Simulation summary

crystal  symmetry  functional  result
hexagonal TiMnGe  P-62m  r²SCAN  Ti 3d electron count per atom (filled states) 3.0; E_F-referenced center of mass of the occupied Ti 3d partial DOS -1.69 eV; Mn 3d electron count per atom (filled states) 5.7; E_F-referenced center of mass of the occupied Mn 3d partial DOS -2.74 eV; Ge 4s electron count per atom (filled states) 1.4; E_F-referenced center of mass of the occupied Ge 4s partial DOS -9.45 eV
monoclinic Mn2Nb3VO12  Pc  r²SCAN+U  Mn 3d electron count per atom (filled states) 5.1; Mn 3d-band center vs. VBM (occupied states) -2.34 eV; Nb 4d electron count per atom (filled states) 2.5; Nb 4d-band center vs. VBM (occupied states) -4.80 eV; V 3d electron count per atom (filled states) 2.8; V 3d-band center vs. VBM (occupied states) -4.51 eV
C2H4N4O2S2  P21/c  r²SCAN+rVV10  N 2p electron count per atom (filled states) 3.7; N 2p-band center vs. VBM (occupied states) -4.85 eV; S 3p electron count per atom (filled states) 2.6; S 3p-band center vs. VBM (occupied states) -4.74 eV
orthorhombic NaCaPaS4  Imma  r²SCAN+rVV10  Pa 6d electron count per atom (filled states) 2.7; Pa 5f electron count per atom (filled states) 1.7; Pa 5f-band center vs. VBM (occupied states) -1.01 eV; S 3p electron count per atom (filled states) 4.7; S 3p-band center vs. VBM (occupied states) -1.45 eV